Calculated properties

With HSE06+D3(BJ)//r²SCAN+rVV10, we obtain for 4-atom manganese nucleus on α-cristobalite SiO2(101) bearing 4.9 single (non-geminal) silanols per nm² (most stable structure located, not reacted with the substrate) (remark: the same calculation in r2SCAN+rVV10 missed its lab check; rests on an intact structure that is metastable against reacting with the surface; its magnetic state differs between methods) an energy released per atom on forming the adsorbed cluster from free gas-phase atoms (positive if exothermic) of 0.98 eV and a reaction energy for dissociation into adsorbed fragments of 2 and 2 atoms of 2.30 eV.
With DFT-PBEsol, we obtain for Pt_2 adsorbed on O-for-N substituted TiN(111) (the next N layer fully replaced by O) (most stable structure located, not reacted with the substrate) (remark: the same calculation in r2SCAN+rVV10 missed its lab check; rests on an intact structure that is metastable against reacting with the surface; the program warned about an electronic state; an idealized termination) an energy released per atom on forming the adsorbed cluster from free gas-phase atoms (positive if exothermic) of 2.89 eV.
Calculations on a 4-atom Bi cluster on Si(100)-(2×1), with one H on each dimer atom (lowest form found, unreacted with the surface) with r²SCAN+rVV10 (remark: this method missed its lab check) yield an energy released per atom on forming the adsorbed cluster from free gas-phase atoms (positive if exothermic) of 2.08 eV and a reaction energy for dissociation into adsorbed fragments of 2 and 2 atoms of 3.21 eV.
With DFT-PBEsol, we obtain for an adsorbed Pt 2-mer on O-modified Ru(0001) (2×2 adlayer, θ = 1/4, hcp threefold sites) (most stable structure located, not reacted with the substrate) (remark: the same calculation in r2SCAN+rVV10 missed its lab check; rests on an intact structure that is metastable against reacting with the surface; the program warned about an electronic state) an energy released per atom on forming the adsorbed cluster from free gas-phase atoms (positive if exothermic) of 5.32 eV.
With r²SCAN+rVV10, we obtain for 2-atom Sb cluster on a free-standing MoS2 monolayer with 1/16 of the top-layer S atoms removed (most stable structure located, not reacted with the substrate) (remark: this method missed its lab check) an energy released per atom on forming the adsorbed cluster from free gas-phase atoms (positive if exothermic) of 2.39 eV.
Calculations on adsorbed Sn cluster of size n = 4 on Ta(110) (most stable structure located, not reacted with the substrate) with DFT-PBEsol (remark: the same calculation in r2SCAN+rVV10 missed its lab check; the program warned about an electronic state) yield an energy released per atom on forming the adsorbed cluster from free gas-phase atoms (positive if exothermic) of 4.71 eV.
Calculations on a 3-atom Sn cluster on monolayer WSe2 (lowest form found, unreacted with the surface) with DFT-PBEsol (remark: the same calculation in r2SCAN+rVV10 missed its lab check; the program warned about an electronic state) yield an energy released per atom on forming the adsorbed cluster from free gas-phase atoms (positive if exothermic) of 2.34 eV.
With rev-vdW-DF2, we obtain for a 6-atom platinum cluster supported on hydroxylated α-Al2O3(0001) bearing 15.3 bridging OH per square nanometre (most stable structure located, not reacted with the substrate) (remark: the same calculation in r2SCAN+rVV10 missed its lab check; the program warned about an electronic state) an energy released per atom on forming the adsorbed cluster from free gas-phase atoms (positive if exothermic) of 3.88 eV.